At the r2SCAN level, Ba(NH<sub>2</sub>)<sub>2</sub> (barium diamide) (No. 141) shows an electron mass (in the ab plane) of 0.51 m_e and an electron mass (along c) of 0.47 m_e. According to r²SCAN+rVV10, HgIn<sub>2</sub>ZrBr<sub>6</sub> (No. 146) has an electron mass (in the ab plane) of 6.4 m_e and an electron mass (along c) of 3.8 m_e. According to r²SCAN+U, BaCo<sub>4</sub>InO<sub>7</sub> (No. 1) has an electron mass (at 12° from the normal to the ac plane) of 3.7 m_e and an electron mass (at 12° from a) of 9.2 m_e. At the r²SCAN+rVV10 level, RbKAu<sub>4</sub>P<sub>2</sub> (No. 119) shows an electron mass (in the ab plane) of 0.51 m_e and an electron mass (along c) of 0.29 m_e. According to r2SCAN, CaB<sub>2</sub>O<sub>4</sub> (calcium metaborate) (No. 173) has an electron mass (in the ab plane) of 7.5 m_e and an electron mass (along c) of 1.7 m_e. According to r2SCAN, Cs2RbRuO4 (C2) has an electron mass (at 3° from the normal to the ab plane) of 3.7 m_e, an electron mass (along b) of 7.7 m_e and an electron mass (at 3° from a) of 11 m_e. At the r²SCAN+rVV10 level, C<sub>10</sub>H<sub>11</sub>N<sub>3</sub>O<sub>4</sub> (No. 2) shows an electron mass (at 2° from a) of 5.6 m_e and an electron mass (at 9° from the normal to the ac plane) of 23 m_e. At the r2SCAN level, TlV<sub>5</sub>S<sub>8</sub> (No. 8) shows an electron mass (at 18° from the normal to the ab plane) of 3.6 m_e, an electron mass (at 18° from a) of 5.6 m_e and an electron mass (along b) of 13 m_e. According to r2SCAN, BaCaGe (No. 62) has an electron mass (along b) of 0.21 m_e, an electron mass (along c) of 0.46 m_e and an electron mass (along a) of 0.64 m_e. At the r²SCAN+U+rVV10 level, hohmannite (Fe<sub>2</sub>O(SO<sub>4</sub>)<sub>2</sub>·8H<sub>2</sub>O) (No. 2) shows an electron mass (along a) of 20 m_e. At the r2SCAN level, BaSO<sub>3</sub> (barium sulphite) (No. 6) shows an electron mass (at 6° from the normal to the bc plane) of 1.4 m_e, an electron mass (along b) of 3.5 m_e and an electron mass (at 6° from c) of 8.4 m_e. According to r2SCAN, suanite (dimagnesium diborate) has an electron mass (along b) of 0.39 m_e, an electron mass (at 11° from [10−1]) of 0.52 m_e and an electron mass (at 7° from [101]) of 0.60 m_e.